First-principles data

- rhombohedral FeNiF6 [R-3, rhombohedral], at 2 GPa: HSE06 total magnetic moment per atom 0.75 Bohr magnetons per atom
- Fe3Au2 [P4/mmm], on the lattice of Fe3Ni2: HSE06 (remark: doubtful: it relaxed to a cell whose proportions differ from the given one's by over 8%) total magnetic moment per atom 1.79 Bohr magnetons per atom